First-principles data

Calculations on the band of the antisymmetric C-H stretch of CH3 bonded to C (2 modes per cell) at the reacting site before the step O-H* + O-Si(nPr)Cl2* → (O)2Si(nPr)Cl* + HCl (earlier: Si(nPr)Cl3 binds at O-H and loses Cl as HCl) on amorphous SiO2 with 4.1 OH per nm² (1.5 nm² cell) with r²SCAN+rVV10 (remark: such values missed their lab check in r2SCAN+rVV10; one small patch, and a learned potential made the glass) yield an intensity-weighted harmonic frequency ΣI_iω_i/ΣI_i of 3098 1/cm, a fundamental frequency in the Morse oscillator model of 2972 1/cm and a harmonic band position after H → D exchange of 2294 1/cm.
With r²SCAN+rVV10, we obtain for a surface Ti atom (bonded to 3 N, and to 2 O of the adsorbate; 0.9 Å above the adsorbate-free surface's top heavy atom) beside intact adsorbed RuO4 on TiN(111) slab capped by a complete layer of NH in place of the next N plane (1.08 nm⁻² coverage) (remark: an idealized termination; a bond of the surface opens) a smallest bonded Ti–N distance of 1.92 Å, a longest Ti-N bond distance of 2.03 Å, a minimum substrate–adsorbate bond length d(Ti–O) of 1.92 Å and a Ti-O bond length to adsorbate (max) of 1.93 Å.
With HSE06 on r²SCAN geometries, we obtain for a Ga atom (bonded to 5 O at 1.86 to 2.06 Å) in a-InGaO (In:Ga = 2:1) (undefected host, quenched structure no. 3) (remark: such values missed their lab check; a learned potential made the glass) a nuclear quadrupole coupling constant C_Q of ⁷¹Ga of 26.4 MHz.
Calculations on a zero-bias MIM junction of FE HfO2(111) (Pca2_1) with Ru(0001) on both sides (6 cation planes thick, hcp Ru strained to fit the film, abrupt single-domain model, polarization counted from cubic fluorite, with 1/2 H added for each outermost cation at its top interface, polarized away from the top interface, at the interface that the polarization points toward) with r²SCAN+rVV10 (remark: not checked against measurements) yield an areal number density of film O to electrode Ru contacts of 6.7 per nm², a d_min(O_film–Ru_electrode) of 2.05 Å, an average O(film)–Ru(electrode) contact distance of 2.10 Å, an areal number density of film Hf to electrode Ru contacts of 31.2 per nm², a d_min(Hf_film–Ru_electrode) of 2.96 Å and an average Hf(film)–Ru(electrode) contact distance of 3.35 Å.
Calculations on the Zr_Hf–V_O pair in polar orthorhombic HfO2 in #29 (charge -1, spin 1/2, on the O site with 4 Hf at a mean 2.18 Å, about C1 symmetry, nucleus: Hf with 6 O at 2.04 to 2.22 Å, 3.36 Å from the atom with the most spin) with DFT-HSE06 (remark: the electron may be partly the host's own) yield a net spin within the atom's Voronoi cell of 0.120 electrons, an integrated s spin density inside the atomic PAW sphere of 0.002 electrons, a p-projected spin magnetization within the atom's PAW sphere of 0.003 electrons and an atomic d spin population ρd (PAW sphere) of 0.067 electrons.
Calculations on an extra He atom in amorphous TiN (in one cell, at the highest saddle of the easiest endless path, with nearby atoms N 1.96, N 2.01, N 2.13, Ti 2.14, Ti 2.16, Ti 2.17 Å away, without zero-point energy) with DFT-r2SCAN (remark: not checked against measurements; for H in metallic glasses such barriers are mostly above the measured ones; a learned potential made the glass) yield a permeation activation energy per atom relative to He gas of 2.79 eV and an activation barrier for diffusion of 2.17 eV.
With HISS, we obtain for SH-containing Ge_3≡Ge dangling-bond site near the HfO2/Ge(001) interface (0.6 Å deep in Ge, interface 2, bottom Ge(001)/HfO2 interface) (remark: one site in one model; shallow levels aren't counted; a lower structure may be missing; the passivant also bonds to other atoms; includes a wider rearrangement of the stack; a nearby site is lower; a lower state of another sort isn't counted; its depth differs with its charge) a most stable charge state over the full Ge bandgap of 0.00 e.
With optB88-vdW//rev-vdW-DF2, we obtain for atomic I adsorbed on Rh(111) precovered with 9.9 CO per nm² (1.01 nm² cell) (remark: the same calculation in rev-vdW-DF2 missed its lab check on clean surfaces) an Ead (negative = bound) of -2.37 eV and an adsorption energy penalty vs. the clean surface (positive = weaker binding) of 0.94 eV.
With rev-vdW-DF2, we obtain for CH3OH on CH2CHCH2/Ir(111) at a precoverage of 2.9 CH2CHCH2/nm² (lateral cell area: 1.03 nm²) (remark: this method missed its lab check on clean surfaces) an Ead (negative = bound) of -0.51 eV.
Calculations on the gas-phase reaction Co(CH2CHCH2)(CO)3 + HI → CoI(CO)3 + CH3CHCH2 with ωB97M-V//ωB97X-D3(BJ) yield an Eckart tunneling coefficient of the highest-lying TS along the singlet reaction path at 100 °C of 2.1, an Eckart tunneling coefficient of the highest-lying TS along the singlet reaction path at 200 °C of 1.6, an Eckart tunneling coefficient of the highest-lying TS along the singlet reaction path at 300 °C of 1.3 and an Eckart tunneling coefficient of the highest-lying TS along the singlet reaction path at 400 °C of 1.2.
With r²SCAN+rVV10, we obtain for the reaction Ni* + 2 HCl(g) + PMe3(g) → Ni vacancy holding 2 H + NiCl2(PMe3)(g) at a top Ni atom (originally bonded to 5 O) on NiO(100) at zero adsorbate coverage (A = 1.38 nm² per surface cell) (remark: not checked against measurements; a structure isn't fully relaxed; another spin state is close in energy) an overall ΔE per removed atom of -1.04 eV.
With HSE06 on r²SCAN geometries, we obtain for a Zn atom (bonded to 4 O at 1.94 to 2.04 Å) (the lower in coupling of 2 such) in amorphous In-Zn oxide (In:Zn = 1:5) (defect-free, quenched sample 3) (remark: such values missed their lab check; a learned potential made the glass) a C_Q(⁶⁷Zn) of 10.8 MHz.
With HSE06 on r²SCAN geometries, we obtain for an O atom (bonded to 3 In and 1 Zn at 2.02 to 2.31 Å) in amorphous oxide with a metal composition of In:Ga:Zn = 2:1:2 (undefected host, quenched structure no. 6) (remark: such values missed their lab check; a learned potential made the glass) an oxygen-17 quadrupolar coupling C_Q of -2.61 MHz.
Calculations on the reaction Hf-O + CH3OH → Hf-OCH3 + H-O of one molecule with one Hf-O bond in vitreous HfSiO4 (at one 2 Å bond picked for a low transition state, with the attacked Hf bonded to 6 O, and the leaving O to 1 Si and 1 Hf at an angle of 164° to the bond, with the molecule beside it, before it reacts) with r²SCAN+rVV10 (remark: a learned potential made the glass; other bonds change too) yield a net Bader charge of the hafnium atom under attack of 2.66 e, an AIM charge on the departing oxygen atom of -1.49 e, a Bader charge of the oxygen from the molecule of -1.26 e and a q_Bader(transferred H) of 0.68 e.
With rev-vdW-DF2, we obtain for the reaction SiBr2CH3* → CH3* + SiBr2* on Si-terminated hexagonal MoSi2(10-11) (remark: not checked against measurements) an energy change of the surface reaction, each species adsorbed on its own of -0.46 eV.
With r²SCAN on HSE06 geometries, we obtain for the B_Si–F_i pair in zincblende Si0.5Ge0.5 (an ordered alloy, charge -1, spin 1/2, about C3v symmetry, nucleus: Si with 4 Ge at 2.39 to 2.40 Å, 5.55 Å from the atom with the most spin, mean of 3 alike) (remark: this charge is never the stable one; probably depends on the cell's size) a net spin within the atom's Voronoi cell of 0.026 electrons.
With LC-ωPBE-D3(BJ)/SMD//B3LYP-D4, we obtain for the aqueous cleavage of the Ti-O bond of Ti(OH)3-OTi(OH)3 (a cluster model of TiO2) by HF2⁻ (6 further explicit waters, etchant at 1 mol/L, a path on which the metal first binds the new group) (remark: this method missed its lab check; includes the metal's uptake of water; the metal may hold too few waters; forms with a further bridge, which can be much lower, were left out) a Gibbs energy change ΔG for forming the prereaction complex from the separated reactants at 25 °C of -8.1 kJ mol⁻¹, a Gibbs free energy of the first transition state (Ti-F bond formation) relative to the separated reactants at 25 °C of -2.4 kJ mol⁻¹, a Gibbs free energy of the first intermediate (bond intact, new non-water ligand on the metal) relative to the separated reactants at 25 °C of -31.3 kJ mol⁻¹, a ΔG_TS2 relative to the free reactants (Ti-F bond forming, T = 25 °C) of -20.3 kJ mol⁻¹, a ΔG(IM2) relative to isolated reactants (bond unbroken, new metal-bound group other than H₂O, T = 25 °C) of -56.4 kJ mol⁻¹ and a TS3 free energy vs. free reactants (Ti-O bond rupture, 25 °C) of -27.5 kJ mol⁻¹.
With ωB97M-V//r²SCAN+rVV10, we obtain for CH3 adsorbed on H-terminated Si(111), with one H on each top Si atom (adsorbed without dissociation, 0.87/nm²) (remark: not checked against measurements; at best metastable, as a reacted form is lower in r2SCAN+rVV10; a bond of the surface opens) an energy of adsorption, negative when adsorption is favorable of -0.57 eV.
Calculations on an N vacancy near the interface of Si3N4 on the polar faces of GaN (depth 1.4 Å in the GaN, Ga-polar (0001) face against Si3N4, interface 1) with DFT-HSE06 (remark: one site in one model; shallow levels aren't counted; a lower state of another sort isn't counted) yield a stable charge state at the VBM of GaN of 3 e and a q(EF = E_CBM), GaN of -1 e.
With LAK on r²SCAN geometries, we obtain for a Ga atom (neighbours O at 1.83, 1.85, 1.88 and 2.00 Å; nearest metal Zn at 3.10 Å; 2.0 Å from the defect) at an O vacancy (charge +2; the missing O was bonded to 1 Ga and 3 Zn; nearest metals Ga at 2.0 Å, Zn at 2.1 Å, Zn at 2.7 Å, Zn at 2.8 Å and Ga at 3.4 Å) in amorphous oxide with a metal composition of In:Ga:Zn = 1:3:6 (remark: such values missed their lab check; a learned potential made the glass) a nuclear quadrupole coupling constant C_Q of ⁷¹Ga of 20.5 MHz and a quadrupole asymmetry parameter η of 0.41.
With optB86b-vdW on r²SCAN geometries, we obtain for vacancy-mediated Pd diffusion in NbSi2 in #180 (substituting for Si, as a complex with a vacant Si site) (remark: not checked against measurements; activation energies built on it missed their lab check) an activation energy for migration in the [001] direction of 0.84 eV, an upper bound on the migration barrier for three-dimensional diffusion of 1.17 eV and an E_saddle,max (solute hops) − E_min (solute–vacancy pair) of 0.84 eV.
With DFT-r2SCAN, we obtain for an ordered alloy with Rh on 1 of 16 Ru sites in Ru in P63/mmc (neutral Ru15Rh cell of symmetry P-6m2, in tension along [0001], other stresses relaxed) a volume change at 10.9% tensile strain of 6.7 %, a volume change at 12.5% tensile strain of 7.6 % and a volume change at 15% tensile strain of 8.9 %.
With rev-vdW-DF2//r²SCAN+rVV10, we obtain for the reaction GeH4(g) → GeH3* + H* (dissociative adsorption; GeH3 goes to the Al atom and H to the As atom) at two bonded surface atoms (bare Al and bare As) on clean AlAs(110) slab (lateral cell size 1.36 nm²) (remark: r2SCAN+rVV10 missed its lab check on barriers) a forward barrier from the adsorbed state of 1.02 eV, a TS energy relative to isolated reactants of 0.62 eV and a reverse activation barrier Ea,r of 0.61 eV.
Calculations on the reaction HfH(cyclo[CCHCHCHCH])(Cp)* → HfH(Cp)* + cyclo[CCHCHCHCH]* on Hf/N-terminated HfN(100) with RPBE//rev-vdW-DF2 (remark: the saddle has no imaginary mode on a rigid slab) yield an activation barrier relative to the adsorbed reactant of 1.78 eV.